First-principles data

NiMo3B3 [Cmcm, No. 63] / r²SCAN / rigidity modulus: 202 GPa / Young's modulus E: 501 GPa
Be7ZnCd2Te10 [P-4m2, No. 115] / r2SCAN+rVV10 / rigidity modulus: 30 GPa / Young's modulus E: 77 GPa
Zr4TeS11 [Pm, No. 6] / r2SCAN+rVV10 / rigidity modulus: 26 GPa / Young's modulus E: 64 GPa
Ni8TlF24 [Pm-3, No. 200] / r²SCAN / rigidity modulus: 34 GPa / Young's modulus E: 87 GPa
NbNCl [Pmmn] / r²SCAN / rigidity modulus: 29 GPa / Young's modulus E: 70 GPa
Zn2AsBr [I-42d] / r2SCAN+rVV10 / rigidity modulus: 17 GPa / Young's modulus E: 45 GPa
Ti23MoN25Br12F11 [Pmm2] / r2SCAN+rVV10 / rigidity modulus: 31 GPa / Young's modulus E: 75 GPa
Ta3Ge2 [P4/mbm, No. 127] / r²SCAN / rigidity modulus: 97 GPa / Young's modulus E: 251 GPa
BaSbSe2F [Pmn21, No. 31] / r2SCAN+rVV10 / rigidity modulus: 9 GPa / Young's modulus E: 26 GPa
trimagnesium dinitride [P63/mmc, No. 194] / r²SCAN / rigidity modulus: 80 GPa / Young's modulus E: 195 GPa
GaTc2Ti [Fm-3m, No. 225] / PBEsol / rigidity modulus: 68 GPa / Young's modulus E: 186 GPa
GaAl(H2S)BrCl5·H2O [P-1] / r2SCAN+rVV10 / rigidity modulus: 4 GPa / Young's modulus E: 10 GPa
TaMo [Imma] / r²SCAN / rigidity modulus: 97 GPa / Young's modulus E: 257 GPa
Zn2HgAg2 [P4/mbm, No. 127] / r2SCAN+rVV10 / rigidity modulus: 32 GPa / Young's modulus E: 86 GPa
YCsP2Se6 [P312, No. 149] / r2SCAN+rVV10 / rigidity modulus: 5 GPa / Young's modulus E: 14 GPa
Al4Na2O7 [P-1, No. 2] / PBEsol / rigidity modulus: 78 GPa / Young's modulus E: 194 GPa